First-principles data

At the a mean-field microkinetic model on optB88-vdW//rev-vdW-DF2 (worse than guessing on published processes) level, thermal ALD of Mo on Mo(321) from MoO2Br2, then Si2H6 (doses: 10 Pa for 2 s then 100 Pa for 10 s, with 5 s purges) (remark: this model missed its lab check; every site acts as a step edge in the model; some by-products' volatility is assumed; saturation is unsure, as dense layers rebuild the surface; no growth of Mo, with solid SiO2 favoured; that may be false, as this functional puts deposition too far uphill) shows a net Mo gain per ALD cycle at a substrate temperature of 100 °C of 0.00 atoms/nm², a net Mo gain per ALD cycle at a substrate temperature of 300 °C of 0.00 atoms/nm² and a net Mo gain per ALD cycle at a substrate temperature of 400 °C of 0.00 atoms/nm².